Simulation summary

## MgZn2-type YRe2, cell and coordinates from the r²SCAN meta-GGA
r²SCAN results
resistivity–mean free path product for transport along a, constant-λ approximation: 15.4 ×10⁻¹⁶ Ω m²
(ρ₀λ)_c, constant mean free path: 10.6 ×10⁻¹⁶ Ω m²
product of bulk resistivity and electron mean free path ρ0λ (constant λ, conductivity averaged over directions): 13.4 ×10⁻¹⁶ Ω m²

## SrTl2 [#194], cell and coordinates from the r²SCAN meta-GGA
r2SCAN + spin-orbit coupling results
resistivity–mean free path product for transport along a, constant-λ approximation: 55.5 ×10⁻¹⁶ Ω m²
(ρ₀λ)_c, constant mean free path: 60.1 ×10⁻¹⁶ Ω m²
product of bulk resistivity and electron mean free path ρ0λ (constant λ, conductivity averaged over directions): 57.0 ×10⁻¹⁶ Ω m²

## half-Heusler MgCuSn
PBEsol results
remark: not checked against measurements
ρ₀λ figure of merit in the constant-mean-free-path approximation: 10.6 ×10⁻¹⁶ Ω m²

## Li2PtIn [#216]
RPBE results
remark: not checked against measurements
ρ₀λ figure of merit in the constant-mean-free-path approximation: 9.91 ×10⁻¹⁶ Ω m²

## Zr3Cu2Zn [#227], cell and coordinates from the r²SCAN meta-GGA
HSE06 results
ρ₀λ figure of merit in the constant-mean-free-path approximation: 18.1 ×10⁻¹⁶ Ω m²

## dinickel boride [#140], cell and coordinates from the r²SCAN meta-GGA
r²SCAN results
resistivity–mean free path product for transport along a, constant-λ approximation: 9.22 ×10⁻¹⁶ Ω m²
(ρ₀λ)_c, constant mean free path: 5.85 ×10⁻¹⁶ Ω m²
product of bulk resistivity and electron mean free path ρ0λ (constant λ, conductivity averaged over directions): 7.73 ×10⁻¹⁶ Ω m²

## CaPd5 [P6/mmm]
TASK results
remark: not checked against measurements
resistivity–mean free path product for transport along a, constant-λ approximation: 12.7 ×10⁻¹⁶ Ω m²
(ρ₀λ)_c, constant mean free path: 6.80 ×10⁻¹⁶ Ω m²
product of bulk resistivity and electron mean free path, averaged over current directions, with constant mean free path: 9.83 ×10⁻¹⁶ Ω m²

## LaMgRh [#62], at the r2SCAN equilibrium geometry, lattice constants ordered b < a < c
LAK results
resistivity–mean free path product for transport along a, constant-λ approximation: 29.3 ×10⁻¹⁶ Ω m²
b-axis ρ₀λ figure of merit in the constant-mean-free-path approximation: 18.4 ×10⁻¹⁶ Ω m²
(ρ₀λ)_c, constant mean free path: 42.8 ×10⁻¹⁶ Ω m²
product of bulk resistivity and electron mean free path ρ0λ (constant λ, conductivity averaged over directions): 26.9 ×10⁻¹⁶ Ω m²

## Nb7P4 [C2/m], r2SCAN structure, axes b < c < a
r2SCAN + spin-orbit coupling results
product of bulk resistivity and electron mean free path ρ0λ (constant λ, conductivity averaged over directions): 21.9 ×10⁻¹⁶ Ω m²

## fcc lanthanum metal, cell and coordinates from the r²SCAN meta-GGA
PBEsol results
remark: the structure isn't fully relaxed; the lattice has imaginary phonons at 295 K in one or more functionals
ρ₀λ figure of merit in the constant-mean-free-path approximation: 7.97 ×10⁻¹⁶ Ω m²

## Y2CoGa8 [#123], cell and coordinates from the r²SCAN meta-GGA
r²SCAN results
resistivity–mean free path product for transport along a, constant-λ approximation: 11.3 ×10⁻¹⁶ Ω m²
(ρ₀λ)_c, constant mean free path: 31.6 ×10⁻¹⁶ Ω m²
product of bulk resistivity and electron mean free path ρ0λ (constant λ, conductivity averaged over directions): 14.4 ×10⁻¹⁶ Ω m²

## TaNiAs [#62], at the r2SCAN equilibrium geometry, lattice constants ordered b < a < c
HSE06 results
resistivity–mean free path product for transport along a, constant-λ approximation: 49.8 ×10⁻¹⁶ Ω m²
b-axis ρ₀λ figure of merit in the constant-mean-free-path approximation: 55.2 ×10⁻¹⁶ Ω m²
(ρ₀λ)_c, constant mean free path: 57.1 ×10⁻¹⁶ Ω m²
product of bulk resistivity and electron mean free path ρ0λ (constant λ, conductivity averaged over directions): 53.8 ×10⁻¹⁶ Ω m²

## HfReSi [#189], cell and coordinates from the r²SCAN meta-GGA
LAK results
resistivity–mean free path product for transport along a, constant-λ approximation: 60.2 ×10⁻¹⁶ Ω m²
(ρ₀λ)_c, constant mean free path: 19.9 ×10⁻¹⁶ Ω m²
product of bulk resistivity and electron mean free path ρ0λ (constant λ, conductivity averaged over directions): 35.9 ×10⁻¹⁶ Ω m²

## Cu2As [#129], cell and coordinates from the r²SCAN meta-GGA
LAK results
resistivity–mean free path product for transport along a, constant-λ approximation: 9.42 ×10⁻¹⁶ Ω m²
(ρ₀λ)_c, constant mean free path: 13.8 ×10⁻¹⁶ Ω m²
product of bulk resistivity and electron mean free path ρ0λ (constant λ, conductivity averaged over directions): 10.5 ×10⁻¹⁶ Ω m²

## Nb2CS2 [R-3m], r2SCAN structure
r2SCAN + spin-orbit coupling results
remark: without dispersion, so weakly bound layers or chains may lie too far apart
resistivity–mean free path product for transport along a, constant-λ approximation: 13.4 ×10⁻¹⁶ Ω m²
(ρ₀λ)_c, constant mean free path: 176 ×10⁻¹⁶ Ω m²
product of bulk resistivity and electron mean free path ρ0λ (constant λ, conductivity averaged over directions): 19.4 ×10⁻¹⁶ Ω m²

## IrGe4 [#152], cell and coordinates from the r²SCAN meta-GGA
r²SCAN results
resistivity–mean free path product for transport along a, constant-λ approximation: 76.2 ×10⁻¹⁶ Ω m²
(ρ₀λ)_c, constant mean free path: 22.7 ×10⁻¹⁶ Ω m²
product of bulk resistivity and electron mean free path ρ0λ (constant λ, conductivity averaged over directions): 42.7 ×10⁻¹⁶ Ω m²

## IrGa2 [#63], DFT-r2SCAN optimised structure, a0 < c0 < b0
r²SCAN results
resistivity–mean free path product for transport along a, constant-λ approximation: 9.52 ×10⁻¹⁶ Ω m²
b-axis ρ₀λ figure of merit in the constant-mean-free-path approximation: 61.2 ×10⁻¹⁶ Ω m²
(ρ₀λ)_c, constant mean free path: 53.5 ×10⁻¹⁶ Ω m²
product of bulk resistivity and electron mean free path ρ0λ (constant λ, conductivity averaged over directions): 21.4 ×10⁻¹⁶ Ω m²

## rock-salt titanium(IV) carbide [#225], cell and coordinates from the r²SCAN meta-GGA
HSE06 results
ρ₀λ figure of merit in the constant-mean-free-path approximation: 23.6 ×10⁻¹⁶ Ω m²

## Zr5GaSn3 [#193], cell and coordinates from the r²SCAN meta-GGA
HSE06 results
resistivity–mean free path product for transport along a, constant-λ approximation: 34.8 ×10⁻¹⁶ Ω m²
(ρ₀λ)_c, constant mean free path: 13.1 ×10⁻¹⁶ Ω m²
product of bulk resistivity and electron mean free path ρ0λ (constant λ, conductivity averaged over directions): 22.5 ×10⁻¹⁶ Ω m²

## 6R-CaGe2 [R-3m], r2SCAN structure
r²SCAN results
resistivity–mean free path product for transport along a, constant-λ approximation: 93.8 ×10⁻¹⁶ Ω m²
(ρ₀λ)_c, constant mean free path: 140 ×10⁻¹⁶ Ω m²
product of bulk resistivity and electron mean free path ρ0λ (constant λ, conductivity averaged over directions): 105 ×10⁻¹⁶ Ω m²

## Lu2Au [#62], at the r2SCAN equilibrium geometry, lattice constants ordered b < a < c
HSE06 results
resistivity–mean free path product for transport along a, constant-λ approximation: 53.2 ×10⁻¹⁶ Ω m²
b-axis ρ₀λ figure of merit in the constant-mean-free-path approximation: 25.8 ×10⁻¹⁶ Ω m²
(ρ₀λ)_c, constant mean free path: 42.8 ×10⁻¹⁶ Ω m²
product of bulk resistivity and electron mean free path ρ0λ (constant λ, conductivity averaged over directions): 37.1 ×10⁻¹⁶ Ω m²

## YNi2Al3 [#191], cell and coordinates from the r²SCAN meta-GGA
r²SCAN results
resistivity–mean free path product for transport along a, constant-λ approximation: 19.2 ×10⁻¹⁶ Ω m²
(ρ₀λ)_c, constant mean free path: 14.1 ×10⁻¹⁶ Ω m²
product of bulk resistivity and electron mean free path ρ0λ (constant λ, conductivity averaged over directions): 17.1 ×10⁻¹⁶ Ω m²

## CaCu5-type YCu5, cell and coordinates from the r²SCAN meta-GGA
r2SCAN + spin-orbit coupling results
resistivity–mean free path product for transport along a, constant-λ approximation: 13.6 ×10⁻¹⁶ Ω m²
(ρ₀λ)_c, constant mean free path: 6.16 ×10⁻¹⁶ Ω m²
product of bulk resistivity and electron mean free path ρ0λ (constant λ, conductivity averaged over directions): 9.69 ×10⁻¹⁶ Ω m²

## ThCr2Si2-type SrRh2As2, cell and coordinates from the r²SCAN meta-GGA
r2SCAN + spin-orbit coupling results
resistivity–mean free path product for transport along a, constant-λ approximation: 14.2 ×10⁻¹⁶ Ω m²
(ρ₀λ)_c, constant mean free path: 16.8 ×10⁻¹⁶ Ω m²
product of bulk resistivity and electron mean free path ρ0λ (constant λ, conductivity averaged over directions): 15.0 ×10⁻¹⁶ Ω m²